Simulation summary

| Formula | System | Functional | Remark | Result |
|---|---|---|---|---|
| C2H2 adsorbed on the Rh(111) surface | - | r²SCAN+rVV10//rev-vdW-DF2 | the same calculation in rev-vdW-DF2 missed its lab check; the slab's lower magnetic state isn't used | adsorption energy ΔE_ads (exothermic negative) -3.15 eV; E_form using CH4 gas and H2 gas as references 1.76 eV |
| H2 adsorbed on Ru(0001) precovered with 1.9 dmbd per nm² | 1.59 nm² cell, dmbd: 2,3-dimethylbutadiene | optB88-vdW//rev-vdW-DF2 | the same calculation in rev-vdW-DF2 missed its lab check on clean surfaces; an adsorbed state may be short-lived | adsorption energy ΔE_ads (exothermic negative) -0.30 eV |
| CH3 adsorbed on amorphous Al2O3 with 7.2 OH per nm² | coverage 0.90 per nm², intact | HSE06-D3//r²SCAN+rVV10 | not checked against measurements; one small patch, and a learned potential made the glass; the surface is metastable, as it has a lower form | adsorbate binding energy E_b (more negative = stronger binding) -0.34 eV |
| Si(nPr)Cl3 adsorbed on amorphous SiO2 with 4.1 OH per nm² | coverage 0.69 per nm², intact | r²SCAN+rVV10 | this method missed its lab check; one small patch, and a learned potential made the glass; the surface is metastable, as it has a lower form | adsorbate binding energy E_b (more negative = stronger binding) -0.83 eV |
| BCl3 on monoclinic HfO2(001) after fluorination to 7.6 bridging F per square nanometre | molecular adsorption, coverage 0.95 nm⁻² | ωB97M-V//r²SCAN+rVV10 | not checked against measurements; partly dissociated, with a bond stretched by over 18%; one of several forms of this termination; the surface is metastable, as it has a lower form | adsorbate binding energy E_b (more negative = stronger binding) -1.57 eV |
| CF3 on unpassivated, bare Cu(111) | molecular adsorption, coverage 1.14 nm⁻² | rev-vdW-DF2 | the same calculation in r2SCAN+rVV10 missed its lab check | adsorbate binding energy E_b (more negative = stronger binding) -1.61 eV |
| adsorbed O2 on β-Si3N4(0001) with surface densities of 6.0 nm⁻² OH and 6.0 nm⁻² NH | molecular adsorption, coverage 0.67 nm⁻² | HSE06-D3//r²SCAN+rVV10 | not checked against measurements; the surface is metastable, as it has a lower form | adsorbate binding energy E_b (more negative = stronger binding) -0.11 eV |
| Si(OEt)4 adsorbed on bare Si0.5Ge0.5(100), with buckled dimers (p(2×2)) | molecular adsorption, coverage 0.82 nm⁻² | r²SCAN+rVV10 | this method missed its lab check; one random arrangement of the alloy | adsorbate binding energy E_b (more negative = stronger binding) -1.62 eV |
| surface-bound SiFI3 on silicon-terminated tetragonal WSi2(112) | - | rev-vdW-DF2 | this method missed its lab check | adsorption energy ΔE_ads (exothermic negative) -0.76 eV; energy of formation from HF(g), SiH4(g), HI(g) and H2(g) -3.93 eV |
| SiI3CH2CHCH2(ads) on CoSi2(111) with Si termination | - | RPBE//rev-vdW-DF2 | the same calculation in rev-vdW-DF2 missed its lab check | adsorption energy ΔE_ads (exothermic negative) 0.40 eV; energy of formation from CH4(g), SiH4(g), HI(g) and H2(g) 1.88 eV |
| MoBr4 adsorbed on N-precovered Mo(110) with 8.0 N atoms per nm² | in-plane cell area 1.12 nm² | optB88-vdW//rev-vdW-DF2 | the same calculation in rev-vdW-DF2 missed its lab check on clean surfaces; the layer rearranges into a higher form than its reference, and a lower one may exist; an adsorbed state may be short-lived; it may split as it lands | adsorption energy ΔE_ads (exothermic negative) -3.35 eV; weakening of adsorption relative to the clean surface (positive if weaker) 2.88 eV |
| AlEt3 adsorbed on Ge(100)-(2×1), with one Cl on each dimer atom | molecular adsorption, coverage 0.78 nm⁻² | HSE06-D3//r²SCAN+rVV10 | not checked against measurements; counts from the monomer, though the vapour can be largely dimers; at best metastable, as a reacted form is lower in r2SCAN+rVV10 | adsorbate binding energy E_b (more negative = stronger binding) -0.61 eV |
| WF6 precursor or reactant on an unpassivated β-Mo2N(001) surface | molecular adsorption, coverage 0.69 nm⁻² | r²SCAN+rVV10 | this method missed its lab check; the surface is metastable, as it has a lower form | adsorbate binding energy E_b (more negative = stronger binding) -3.41 eV |
| EtOH adsorbed on Si(100)-(2×1), with one OH and one H on each dimer, and every OH on the same side of the row | molecular adsorption, coverage 0.85 nm⁻² | CCSD(T)-corrected RPA+rSE//r²SCAN+rVV10 | not checked against measurements | adsorbate binding energy E_b (more negative = stronger binding) -0.75 eV |
| atomic O adsorbed on hydroxylated bixbyite In2O3(111), with 3.4 bridging OH per nm² | 0.56/nm² coverage | HSE06-D3//r²SCAN+rVV10 | not checked against measurements; a bond of the surface opens | adsorbate binding energy E_b (more negative = stronger binding) -2.02 eV; adsorption energy E_ads, with ½ E(O2) as the adsorbate reference 0.70 eV |
| SiBr3Cl adsorbed on Si-terminated TaSi2(10-12) | - | r²SCAN+rVV10//rev-vdW-DF2 | the same calculation in rev-vdW-DF2 missed its lab check | adsorption energy ΔE_ads (exothermic negative) -0.52 eV; energy of formation from HCl(g), SiH4(g), HBr(g) and H2(g) -3.69 eV |
| vtms adsorbed on Al-terminated θ-CuAl2(001) | vtms: vinyltrimethylsilane, SiC5H12 | r²SCAN+rVV10//rev-vdW-DF2 | the same calculation in rev-vdW-DF2 missed its lab check | adsorption energy ΔE_ads (exothermic negative) -1.71 eV; formation energy relative to CH4(g), SiH4(g) and H2(g) 1.76 eV |
| Al(CH3)3 adsorbed on Al3Sc(111) exposing both Al and Sc atoms | - | optB88-vdW//rev-vdW-DF2 | the same calculation in rev-vdW-DF2 missed its lab check | adsorption energy ΔE_ads (exothermic negative) -1.11 eV; formation energy relative to Al(s), CH4(g) and H2(g) 0.71 eV |
| SiCl4 on MnP-type RhSi(011), Si-terminated, in the b < a < c axis setting | - | optB88-vdW//rev-vdW-DF2 | the same calculation in rev-vdW-DF2 missed its lab check | adsorption energy ΔE_ads (exothermic negative) -0.56 eV; formation energy relative to HCl(g), SiH4(g) and H2(g) -3.81 eV |
| Al(CH3)Cl2(ads) on RuAl(100) with Al termination | - | r²SCAN+rVV10//rev-vdW-DF2 | the same calculation in rev-vdW-DF2 missed its lab check | adsorption energy ΔE_ads (exothermic negative) -2.31 eV; energy of formation from Al(s), CH4(g), HCl(g) and H2(g) -3.86 eV |
| BF3 adsorbed on fluorinated rutile TiO2(110), with 5.2 terminal F and 5.2 bridging F per nm² | coverage 0.87 per nm², intact | rev-vdW-DF2//r²SCAN+rVV10 | not checked against measurements; depends on the slab's thickness; the surface is metastable, as it has a lower form | adsorbate binding energy E_b (more negative = stronger binding) -0.20 eV |
| C2H6 adsorbed on Ir(111) | - | RPBE//rev-vdW-DF2 | the same calculation in rev-vdW-DF2 missed its lab check | adsorption energy ΔE_ads (exothermic negative) 0.22 eV; E_form using CH4 gas and H2 gas as references 1.05 eV |
| NH3 adsorbed on HfN(100) exposing both Hf and N atoms | - | rev-vdW-DF2 | this method missed its lab check; the program warned about an electronic state | adsorption energy ΔE_ads (exothermic negative) -1.07 eV |
| ethanol on the clean Co(0001) surface | molecular adsorption, coverage 1.19 nm⁻² | rev-vdW-DF2 | the same calculation in r2SCAN+rVV10 missed its lab check | adsorbate binding energy E_b (more negative = stronger binding) -0.63 eV |
| CoCp(CO)2 adsorbed on hydroxylated rutile SnO2(110), with 4.7 terminal OH and 4.7 bridging OH per nm² | molecular adsorption, coverage 0.78 nm⁻² | RPBE-D3//r²SCAN+rVV10 | not checked against measurements; the gap nearly closes, so it's sensitive to the cell and method; depends on the slab's thickness | adsorbate binding energy E_b (more negative = stronger binding) -0.56 eV |
| EtSH adsorbed on bare monoclinic WO3(001) | coverage 0.92 per nm², intact | HSE06-D3//r²SCAN+rVV10 | not checked against measurements | adsorbate binding energy E_b (more negative = stronger binding) -1.15 eV |
| SiCl4 adsorbate on a substrate-free WS2 monolayer | molecular adsorption, coverage 0.72 nm⁻² | RPA+rSE@PBEsol//r²SCAN+rVV10 | not checked against measurements | adsorbate binding energy E_b (more negative = stronger binding) -0.38 eV |
| HNMe2 adsorbed on bare bixbyite Y2O3(111) | molecular adsorption, coverage 0.52 nm⁻² | ωB97M-V//r²SCAN+rVV10 | - | adsorbate binding energy E_b (more negative = stronger binding) -1.29 eV |
| imidazole adsorbed on W(110), with half a layer of O in threefold hollows (2×1) | molecular adsorption, coverage 0.88 nm⁻² | rev-vdW-DF2 | not checked against measurements; at best metastable, as a reacted form is lower in r2SCAN+rVV10 | adsorbate binding energy E_b (more negative = stronger binding) -1.30 eV |
| SiF4 adsorbate on a bare m-ZrO2(-111) slab | molecular adsorption, coverage 0.75 nm⁻² | HSE06-D3//r²SCAN+rVV10 | not checked against measurements; at best metastable, as a reacted form is lower in r2SCAN+rVV10 | adsorbate binding energy E_b (more negative = stronger binding) -1.97 eV |